First-principles data

HSE06 predicts that Cs2Si2Te5 (P2_13) has a computed minimum vertical gap between the valence and conduction bands of 2.20 eV.

HSE06 gives InGa4N5 (indium gallium nitride) (P2_1) an average volume per atom of 12.1 Å^3/atom.

Boltzmann equation in PET-MAD, on a structure that the potential relaxed and DFT didn't predicts that In2SiTe (I-42d) (temperature: 300) has an average lattice thermal conductivity at room temperature from the Boltzmann transport equation with a machine-learned potential of 5.10 W/m·K, a phonon thermal conductivity in the direction of highest conductivity at room temperature from Boltzmann transport calculations with an ML potential of 5.33 W/m·K, a Boltzmann-transport lattice thermal conductivity κl along the poorest-conducting direction at room temperature from a machine-learned force field of 4.65 W/m·K, an anisotropy factor κ_lat(max)/κ_lat(min) at room temperature from the BTE with MLIP force constants of 1.15, an isotopically pure mean κL at room temperature (MLIP, BTE) of 5.17 W/m·K and a mean ratio of phonon linewidth to phonon frequency at room temperature from the Boltzmann equation with MLIP force constants of 0.80 %.

MPB, on r2SCAN with the gap of HSE06 gives BiCl3 (bismuth trichloride) (R-3c) a minimum pitch between two waveguides at 450 nm of 568 nm.